Computed values

Compound; Space group; System; Method; Remark; Result
cubic Co4 Fe1 Zr1; #216; -; PBEsol+DMFT; -; "largest screened d-shell local moment in the paramagnetic phase 2.637 μ_B; largest instantaneous d-electron local moment 2.820 μ_B"
cubic O2 V1; #225; -; PBEsol+DMFT; -; "largest screened d-shell local moment in the paramagnetic phase 1.009 μ_B; largest instantaneous d-electron local moment 1.552 μ_B"
Ni2SiO4 spinel; -; (110)-plane biaxial strain: +1.6%; PBEsol+DMFT; -; "largest screened d-shell local moment in the paramagnetic phase 1.884 μ_B; largest instantaneous d-electron local moment 1.914 μ_B"
tetragonal Be3 Fe1; #123; uniaxial strain ε = -0.8% along [110]; PBEsol+DMFT; not the ground state; "largest screened d-shell local moment in the paramagnetic phase 0.774 μ_B; largest instantaneous d-electron local moment 1.668 μ_B; quasiparticle mass enhancement factor m*/mb 2.337"
cubic As1 Nb1 Os1; #216; -; PBEsol+DMFT; -; "largest screened d-shell local moment in the paramagnetic phase 0.035 μ_B; largest instantaneous d-electron local moment 1.646 μ_B"
trigonal S1 Te1 V1; #156; -; PBEsol+DMFT; -; "largest screened d-shell local moment in the paramagnetic phase 1.122 μ_B; largest instantaneous d-electron local moment 2.105 μ_B; quasiparticle mass enhancement factor m*/mb 2.146"
orthorhombic Ag2 Ni1 W1; #47; -; PBEsol+DMFT; -; "largest screened d-shell local moment in the paramagnetic phase 0.188 μ_B; largest instantaneous d-electron local moment 1.030 μ_B; quasiparticle mass enhancement factor m*/mb 1.327"
NbWSiC3; P3m1; -1.6% biaxial strain in the (10-10) plane; PBEsol+DMFT; -; "largest screened d-shell local moment in the paramagnetic phase 0.089 μ_B; largest instantaneous d-electron local moment 1.620 μ_B; quasiparticle mass enhancement factor m*/mb 1.030"